First-principles data

r²SCAN+rVV10 gives the (100) surface plane of In7SiCAs7S32 (space group No. 1) (remark: may be polar) a surface energy γ of 0.4 J m⁻².

DFT-r2SCAN predicts that the (01-15) surface plane of CaSmAlSiO6 (space group No. 146) has a surface energy γ of 1.4 J m⁻².